DFT results

Q: What does r2SCAN give for Ag2MnWO6 [No. 225]?
A: The volumetric mass density is 8.33 g/cm^3, the signed distance to the hull of all other phases (positive above) is 109 meV per atom and the crystal binding energy relative to isolated atoms is 4.88 eV atom⁻¹.

Q: What does r2SCAN give for K5CuSb2 [No. 166]?
A: The volumetric mass density is 2.92 g/cm^3, the signed distance to the hull of all other phases (positive above) is 1 meV per atom and the crystal binding energy relative to isolated atoms is 2.15 eV atom⁻¹.

Q: What does r2SCAN give for KLuP2S6 [No. 2]?
A: The volumetric mass density is 3.45 g/cm^3, the signed distance to the hull of all other phases (positive above) is 41 meV per atom and the crystal binding energy relative to isolated atoms is 4.02 eV atom⁻¹.

Q: What does r2SCAN give for KC9 [R-3m]?
A: The volumetric mass density is 1.94 g/cm^3, the signed distance to the hull of all other phases (positive above) is 10 meV per atom, the crystal binding energy relative to isolated atoms is 6.97 eV atom⁻¹ and the DOS at EF is 0.25 per eV per atom.